La2OSeF2 (space group R-3m) / DFT-r2SCAN / Frohlich coupling strength for holes: 3.97 / polaron binding energy for holes: 187 meV / polaron-renormalized hole effective mass: 6.3 m_0
Cs2PdAuO4 (space group Amm2) / DFT-r2SCAN / EFG tensor eigenvalue Vzz for Au: 24.6 ×10²¹ V/m² / gold electric field gradient (EFG) asymmetry parameter: 0.70 / Au quadrupolar coupling magnitude: 325 MHz / max. NQR freq. (Au): 175 MHz
interface between amorphous SrO and SiGe / DFT-r2SCAN (remark: a learned potential made the glass; this method failed its lab check) / density of the insulating layer: 4.264 g cm⁻³ / optical dielectric constant of the insulator: 3.365
ZrFeNi (space group Imma) / r²SCAN + SOC / magnetic anisotropy constant K: 0.58 MJ/m³ / magnetic anisotropy ΔE: 0.15 meV per magnetic atom
SrCa8Ir2 (space group C2/m), 193Ir Mössbauer spectrum / DFT-r2SCAN / quadrupole splitting (QS) at the Ir site: 0.75 mm/s / EFG tensor eigenvalue Vzz for Ir: 4.77 ×10²¹ V/m² / iridium electric field gradient (EFG) asymmetry parameter: 0.36
Mn2PaNbO8 (space group P1) / r²SCAN+U / density-of-states mass of conduction electrons: 3.6 m_0 / effective density of states in the conduction band at room temperature: 1.7e+20 cm⁻³ / spacing of the two lowest conduction bands in the spin channel of the CBM: 0.37 eV / effective mass of holes: 7.9 m_0 / hole DOS effective mass: 11 m_0 / Nv at room temperature: 8.8e+20 cm⁻³
β-tin tetraborate, B interstitial (B_i), at the chemical potential limit most favorable to the defect / r²SCAN with HSE06 band edges (remark: further charges may be stable) / formation energy with the Fermi level at midgap: 4.64 eV
Nb2RuAu (space group P4/mmm, no. 123) / DFT-r2SCAN / EFG tensor eigenvalue Vzz for Nb: -0.27 ×10²¹ V/m² / niobium electric field gradient (EFG) asymmetry parameter: 0.21 / Nb quadrupolar coupling magnitude: 2.07 MHz / max. NQR freq. (Nb): 0.343 MHz / EFG tensor eigenvalue Vzz for Ru: -1.35 ×10²¹ V/m²
Sr2Pt3AuIn4 (space group P-4m2, no. 115), 197Au Mössbauer resonance / DFT-r2SCAN / quadrupole splitting (QS) at the Au site: 2.05 mm/s / EFG tensor eigenvalue Vzz for Au: 19.3 ×10²¹ V/m² / gold electric field gradient (EFG) asymmetry parameter: 0.00
chalcopyrite CuAlTe2 (110) with a rhombohedral Sb2TeSe2 (0001) overlayer / r²SCAN+rVV10 with HSE06 band edges (remark: this method missed its lab check) / valence band step from CuAlTe2 to Sb2TeSe2: -0.12 eV
Ca3Ir2Cu2Si4 (space group Immm) / DFT-r2SCAN / EFG tensor eigenvalue Vzz for Ir: 14.8 ×10²¹ V/m² / iridium electric field gradient (EFG) asymmetry parameter: 0.02 / Ir quadrupolar coupling magnitude: 291 MHz / max. NQR freq. (Ir): 146 MHz
Ni14PtZn (space group Amm2, no. 38) / DFT-r2SCAN / EFG tensor eigenvalue Vzz for Pt: -2.51 ×10²¹ V/m² / platinum electric field gradient (EFG) asymmetry parameter: 0.19 / zinc electric field gradient (EFG) asymmetry parameter: 0.16
Cu2CdSnSe2S2 (space group Fmm2) / DFT-r2SCAN / RMS atomic displacement (Sn, a axis, 298 K): 0.100 Å / root-mean-square displacement of tin atoms along b at 298 K: 0.102 Å / 298 K rms displacement ⟨u_c²⟩^(1/2) of tin atoms: 0.096 Å / RMS atomic displacement (Se, a axis, 298 K): 0.104 Å / root-mean-square displacement of selenium atoms along b at 298 K: 0.115 Å / 298 K rms displacement ⟨u_c²⟩^(1/2) of selenium atoms: 0.103 Å
LaAsS (space group I4/mmm, no. 139) / DFT-r2SCAN / daylight transmittance of a 10 nm film: 64 %
C2H9BKN (space group P21/c, no. 14), S incorporated on the N sublattice (S_N), equilibrated with the crystal's decomposition phases / r²SCAN+rVV10 with HSE06 band edges / E_f(q = +1, EF = E_VBM): 0.88 eV
CsRbAuCl (space group R3m) / r²SCAN+rVV10 / EFG tensor eigenvalue Vzz for Au: 1.85 ×10²¹ V/m² / gold electric field gradient (EFG) asymmetry parameter: 0.00 / Au quadrupolar coupling magnitude: 24.5 MHz / max. NQR freq. (Au): 12.2 MHz